DFT results

DFT (PBEsol) predicts that Sn<sub>2</sub>Mo<sub>2</sub>LaC (P4/mmm) (remark: without LO-TO splitting) has a highest-frequency Γ mode without LO–TO splitting of 440 1/cm.

mBJ gives magnesium gallate (R3m) a calculated electronic band gap of 4.75 eV.

HSE06 hybrid DFT gives Ag<sub>2</sub>Au (C2/m) (ε<sub>biax</sub> = -2.25% in the (001) plane, all other strains zero) an electronic density of states near the Fermi level (within about 0.2 eV) of 0.218 states/eV per atom, a strain energy of 14.37 meV per atom and an average in-plane stress (tensile positive) of -6.215 GPa.

MACE-MPA-0 (machine-learned potential) gives Zr<sub>3</sub>SiSe (Cmcm) a ΔE<sub>f</sub> of -0.87 eV atom⁻¹.

SevenNet-0 (machine-learned potential) predicts that PdTa (P4/nmm) (+1.6% [100] uniaxial strain) has a strain energy of -0.134 meV per atom and a uniaxial normal stress (compression negative) of -0.159 GPa.

LC-ωPBE predicts that chalcopyrite copper aluminum diselenide (I-42d) (+0.75% [110] uniaxial strain) has a calculated electronic band gap of 7.16 eV. In experiments on unstrained CuAlSe2 (I-42d), the band gap is 2.72 eV (298 K, direct).

DFT (PBEsol) predicts that Al<sub>4</sub>RuCuCo<sub>6</sub> (I4mm) has a net spin moment of 0.58 μ_B/atom.

r2SCAN meta-GGA predicts that ZnMg<sub>2</sub>O<sub>3</sub> (Cmcm) has a calculated electronic band gap of 3.02 eV.

DFT (PBEsol) predicts that strontium thioaluminate (I422) has a minimum optical phonon frequency ω<sub>min</sub> at the Γ point (imaginary modes negative) of 60.91 1/cm, a mean clamped-ion dielectric constant of 4.851, a mean coefficient of linear thermal expansion at T = 300 K of 14.41 ppm/°C, an α<sub>⊥c</sub>(300 K) of 18.23 ppm/°C, a c-axis coefficient of thermal expansion (CTE) at 300 K of 6.753 ppm/°C and an overall Grueneisen parameter (T = 300 K) of 1.046.

DFT (PBEsol) predicts that In<sub>2</sub>MgRh<sub>3</sub> (P-3m1) has a speed of sound (longitudinal, polycrystalline) of 5.199 km s⁻¹, a polycrystalline shear wave velocity of 2.816 km s⁻¹ and a Debye temperature derived from elastic moduli of 373.8 K.

PBEsol+DMFT predicts that gallium vanadate (Cmcm) (using the AlVO<sub>4</sub> cell parameters) has a largest paramagnetic-state d-shell local moment at long times of 0.000 μ_B and a largest unscreened (instantaneous) d-shell local moment of 1.474 μ_B.

MS-B86bl gives ordered Ba<sub>0.25</sub>Sr<sub>0.75</sub>AgSb (C2/m) (remark: doubtful: it includes the strain energy of another functional's geometry) a ΔE<sub>f</sub> of -0.80 eV atom⁻¹.

PET-MAD-S 1.6 (machine-learned potential) gives ordered Cs<sub>2</sub>NaP<sub>0.5</sub>As<sub>0.5</sub> (P-6m2) a minimum optical phonon frequency ω<sub>min</sub> at the Γ point (imaginary modes negative) of 36.99 1/cm.

HSE06 hybrid DFT gives Au<sub>2</sub>WTi<sub>5</sub> (P-4m2) an electronic density of states near the Fermi level (within about 0.2 eV) of 0.609 states/eV per atom.

r2SCAN meta-GGA gives Zn5STe4 (R3m) a harmonic mean of the directional hole effective masses of 0.256 m0.

DFT (PBEsol) predicts that InHg<sub>2</sub>KSe<sub>4</sub> (I222) (shear strain of +1.5% between the [100] and [010] directions) (remark: without LO-TO splitting) has a highest-frequency Γ mode without LO–TO splitting of 239 1/cm.